DFT results

Compound  Symmetry  Case  Theory  Result
calcium diazenide  I4/mmm  without spin polarization  r2SCAN  formation energy from the elements -0.6 eV per atom
Ca2PbZrO6  R3  -  DD-r2SCANH with spin-orbit coupling  Eg^dir − Eg (DD-r2SCANH) 0.02 eV
KBaGd2ONI4  C2/m  -  HSE06  calculated min. direct gap 2.20 eV; calculated energy gap including spin-orbit interaction 1.90 eV
Mg2HfTi2CN4  R3m  -  PBEsol  bulk modulus B0 212 GPa